1. Sc₈AsPBi₆ (space group Immm, #71), biaxial ε_∥ = -0.5%, (100) plane: r²SCAN longest Bi–neighbour distance in the first coordination sphere 3.087 Å, out-of-plane strain normal to (100) 0.370 %
2. CoFeBi₂O₈ (space group Cmmm, #65), biaxial ε_∥ = +1.5%, (100) plane: r²SCAN longest Bi–neighbour distance in the first coordination sphere 2.170 Å, out-of-plane strain normal to (100) -0.870 %
3. ScBi3Ru2O9 (space group C2/m), at 5 GPa: r²SCAN longest Bi–neighbour distance in the first coordination sphere 3.045 Å, relative change in volume ΔV/V_0 -3.094 %
4. BiSe₂ (space group P1̄, #2), at 1 GPa: rVV10 longest Bi–neighbour distance in the first coordination sphere 3.452 Å, relative change in volume ΔV/V_0 -4.290 %
5. BiSbO₂Se (space group Cmmm, #65), biaxial ε_∥ = -1.5%, (001) plane: r²SCAN longest Bi–neighbour distance in the first coordination sphere 2.354 Å, out-of-plane strain normal to (001) 0.779 %
6. demicheleite-(Br) (BiSBr), biaxial ε_∥ = +1.2%, (010) plane: r2SCAN+D3(BJ) longest Bi–neighbour distance in the first coordination sphere 3.028 Å, out-of-plane strain normal to (010) -0.556 %
7. Bi₂Se₃ (space group C2/m, #12), at 3 GPa: HSE06+D3 longest Bi–neighbour distance in the first coordination sphere 3.036 Å, relative change in volume ΔV/V_0 -11.06 %
8. Zr3Bi2Sb (space group Cmcm), -1.5% uniaxial strain along [010]: r²SCAN longest Bi–neighbour distance in the first coordination sphere 3.324 Å, mean transverse normal strain 0.346 %
9. Ba₂ZnAsBi (space group P2₁/m, #11), biaxial ε_∥ = -3%, (010) plane: HSE06 longest Bi–neighbour distance in the first coordination sphere 2.804 Å, out-of-plane strain normal to (010) 1.553 %
10. CaLa2CoBi (space group Imma), -1% biaxial strain in the (001) plane: r²SCAN longest Bi–neighbour distance in the first coordination sphere 3.831 Å, out-of-plane strain normal to (001) 0.655 %
11. KBa2BiO5 (space group Immm), -1.5% biaxial strain in the (010) plane: HSE06 longest Bi–neighbour distance in the first coordination sphere 2.104 Å, out-of-plane strain normal to (010) 1.211 %
12. LaAuSbBi (space group Pmm2, #25), uniaxial strain ε = -3% along [001]: r²SCAN longest Bi–neighbour distance in the first coordination sphere 3.480 Å, mean transverse normal strain 1.173 %
13. Au₆Sn₂Bi₃Sb (space group Amm2, #38), uniaxial strain ε = -0.8% along [001]: r²SCAN longest Bi–neighbour distance in the first coordination sphere 3.095 Å, mean transverse normal strain 0.143 %
14. monoclinic BaBiO₃ (space group C2/m, #12), uniaxial strain ε = +3% along [001]: r²SCAN longest Bi–neighbour distance in the first coordination sphere 2.325 Å, mean transverse normal strain -0.917 %
15. Bi-IV, uniaxial strain ε = -3% along [010]: PBEsol longest Bi–neighbour distance in the first coordination sphere 3.750 Å, mean transverse normal strain 1.109 %
16. Ag₂InBi₃ (space group Amm2, #38), biaxial ε_∥ = +1.5%, (001) plane: r²SCAN longest Bi–neighbour distance in the first coordination sphere 3.589 Å
17. In8Al2P8BiSb (space group Pm), +1% biaxial strain in the (010) plane: r²SCAN longest Bi–neighbour distance in the first coordination sphere 2.901 Å
18. Cu₃In₂Bi (space group Amm2, #38), at 10 GPa: r²SCAN longest Bi–neighbour distance in the first coordination sphere 2.938 Å, relative change in volume ΔV/V_0 -11.66 %
19. Bi₂Te₃ (space group Fdd2, #43), biaxial ε_∥ = -1%, (100) plane: PBEsol longest Bi–neighbour distance in the first coordination sphere 3.302 Å, out-of-plane strain normal to (100) 0.910 %